Computed values

aqueous-phase reaction of H3PO4 with GeH(GeH3)2–OH (germanium cluster model) that breaks the Ge–O bond, 1 M etchant, 3 more waters treated explicitly, associative channel; PBE0-D3(BJ)/SMD//B3LYP-D4 (remark: this method missed its lab check; rough, as its top isn't a saddle); log10 of the Eyring rate per bond in s⁻¹ (25 °C, 1 mol/L of etchant): 4.0
the aqueous cleavage of the Si-N bond of Si(OSiH3)(NH2)2-NHSiH3 (a cluster model of silicon oxynitride) by water (helped by H3PO4), 3 further explicit waters, etchant at 1 mol/L, associative path; r²SCAN-D4/SMD//B3LYP-D4 (remark: this method missed its lab check; the change with temperature is unreliable; probably overstates the barrier, as another protonated group would leave first; another of the molecules may react from a side branch more easily; ωB97M-V's Si-N barriers are far below those from measured etch rates); log10 of the Eyring rate per bond in s⁻¹ (80 °C, 1 mol/L of etchant): 4.5; log10 of the Eyring rate per bond in s⁻¹ (160 °C, 1 mol/L of etchant): 5.9
the aqueous cleavage of the In-N bond of In(OH)2(H2O)-NH2 (a cluster model of InN) by HBr, 3 further explicit waters, etchant at 1 mol/L, its parts already together, a path on which the metal first binds the new group; LC-ωPBE-D3(BJ)/SMD//B3LYP-D4 (remark: this method missed its lab check; the change with temperature is unreliable; the metal has fewer neighbors than in many solids, so may react far more easily than its film; the metal may hold too few waters; ωB97M-V's barriers on metals are below measured ones); log10 of the Eyring rate per bond in s⁻¹ (80 °C, 1 mol/L of preassociated etchant): 5.6
aqueous hydrolysis of the Si–O bond in the Ga silicate model cluster SiF3-OGa(OH)2(H2O) with the assistance of H3PO4, 1 M etchant, 3 more waters treated explicitly, associative channel; LC-ωPBE-D3(BJ)/SMD//B3LYP-D4 (remark: this method missed its lab check; the change with temperature is unreliable; the vibrations don't confirm a saddle; the metal has fewer neighbors than in many solids, so may react far more easily than its film; the metal may hold too few waters; forms with a further bridge, which can be much lower, were left out); log10 of the Eyring rate per bond in s⁻¹ (80 °C, 1 mol/L of etchant): 7.1; log10 of the Eyring rate per bond in s⁻¹ (160 °C, 1 mol/L of etchant): 6.8
attack by H2O2, with retention of its O–O bond, that ruptures the Ge–O bond of a Ge(OH)F2-OGe(OH)3 cluster representing GeO2 in aqueous medium, 1 M etchant, 3 more waters treated explicitly, associative channel; r²SCAN-D4/SMD//B3LYP-D4 (remark: this method missed its lab check; another of the molecules may react from a side branch more easily); log10 of the Eyring rate per bond in s⁻¹ (25 °C, 1 mol/L of etchant): 8.5
the aqueous cleavage of the Zr-O bond of Zr(OH)3-OZr(OH)3 (a cluster model of ZrO2) by water, no further explicit waters, etchant at 1 mol/L, hydrolysis; LC-ωPBE-D3(BJ)/SMD//B3LYP-D4 (remark: this method missed its lab check; the change with temperature is unreliable; the metal has fewer neighbors than in many solids, so may react far more easily than its film; the metal may hold too few waters; ωB97M-V's barriers on metals are below measured ones; forms with a further bridge, which can be much lower, were left out); log10 of the Eyring rate per bond in s⁻¹ (80 °C, in pure water): 4.6; log10 of the Eyring rate per bond in s⁻¹ (160 °C, in pure water): 6.0
aqueous oxidation of the Ge-Ge bond of Ge(OGeH3)(GeH3)2-GeH3 (a cluster model of germanium under its native oxide) by HO2⁻, stepwise oxidative pathway, 1 M etchant, 3 added explicit waters; PBE0-D3(BJ)/SMD//B3LYP-D4 (remark: this method missed its lab check; the change with temperature is unreliable; ωB97M-V's barriers for Ge and SiGe are far above those from measured etch rates); log10 of the Eyring rate per bond in s⁻¹ (80 °C, 1 mol/L of etchant): 1.3
aqueous-phase scission of the Si-C linkage by HF2⁻ in the Si(CH3)(OH)2-CH3 cluster representing an organosilicate low-κ dielectric, 1 M etchant, 3 more waters treated explicitly, associative channel; DLPNO-CCSD(T)/CBS//B3LYP-D4 plus ωB97M-V/SMD solvation (remark: this method missed its lab check; the change with temperature is unreliable); log10 of the Eyring rate per bond in s⁻¹ (80 °C, 1 mol/L of etchant): -11.8
oxidation of the Si-Si bond of Si(OH)2-Si by H2O2 with NH3 in water, on an edge of a ten-atom silicon cage capped with H as on a (100) face (cluster model), stepwise oxidation mechanism, with 3 additional explicit waters, etchant as a preformed complex at 1 M; LC-ωPBE-D3(BJ)/SMD//B3LYP-D4 (remark: this method missed its lab check; the change with temperature is unreliable); log10 of the Eyring rate per bond in s⁻¹ (80 °C, 1 mol/L of preassociated etchant): 1.3
breaking of the Si–N bond by two molecules of aqueous HF in a Si(NH2)2(OH)-N(SiH3)2 cluster representing silicon nitride, explicit solvation by 3 extra waters, 1 molar etchant in preassociated form, associative channel; ωB97M-V/C-PCM//B3LYP-D4 (remark: this method missed its lab check; the change with temperature is unreliable; probably overstates the barrier, as another protonated group would leave first; ωB97M-V's Si-N barriers are far below those from measured etch rates); log10 of the Eyring rate per bond in s⁻¹ (80 °C, 1 mol/L of preassociated etchant): 1.8
the aqueous cleavage of the Si-O bond of Si(OSiH3)(OH)2-OH (a cluster model of SiO2) by HF2⁻ with NH4⁺, 3 further explicit waters, etchant at 1 mol/L, its parts already together, associative path; PBE0-D3(BJ)/SMD//B3LYP-D4 (remark: this method missed its lab check; the change with temperature is unreliable); log10 of the Eyring rate per bond in s⁻¹ (80 °C, 1 mol/L of preassociated etchant): 4.6
Si–H bond cleavage in the silicon cluster model Si(SiH3)3-H by HF2⁻ in aqueous solution, 1 M etchant, 4 more waters treated explicitly, associative channel; r²SCAN-D4/SMD//B3LYP-D4 (remark: this method missed its lab check; the change with temperature is unreliable); log10 of the Eyring rate per bond in s⁻¹ (80 °C, 1 mol/L of etchant): -0.3
Si-C bond of SiF3-CH2Cl cleaved by water in aqueous solution (a cluster model of an as-made or plasma-treated low-k film), 3 additional explicit water molecules, pure water, associative mechanism; PBE0-D3(BJ)/SMD//B3LYP-D4 (remark: this method missed its lab check; the change with temperature is unreliable); log10 of the Eyring rate per bond in s⁻¹ (80 °C, in pure water): -8.4; log10 of the Eyring rate per bond in s⁻¹ (160 °C, in pure water): -6.0
HF2⁻ attack on a SiF3-OSi(OH)3 cluster representing SiO2 with Si–O bond rupture in aqueous medium, no further explicit solvent waters, etchant at 1 M, associative pathway; PBE0-D3(BJ)/SMD//B3LYP-D4 (remark: this method missed its lab check; the change with temperature is unreliable; with so few waters the barrier may be far off); log10 of the Eyring rate per bond in s⁻¹ (80 °C, 1 mol/L of etchant): 3.8